Calculated properties

Compound  Method  d(Lu-N) to the leaving ligand in the reactant [Å]  sum of Wiberg-Mayer bond orders to the leaving ligand  Inverse compliance constant of the breaking bond [N/m]  net charge on the dissociating ligand in the undissociated reactant from Bader analysis [e]  Unrelaxed electronic dissociation energy [kJ mol⁻¹]
gas-phase reaction Lu(NEt2)3 → Lu(NEt2)2 + NEt2  PBE0-D3(BJ)  2.134  0.83  215  -0.69  361